crystal	symmetry	functional	remark	ΔH_mix relative to Mg3Pd3Zn2 (Immm) and Cd3Pd3Zn2 (Immm) [meV/atom]
Mg2CdPd3Zn2	Immm, #71	rev-vdW-DF2	doubtful: it includes the strain energy of another functional's geometry	-19.73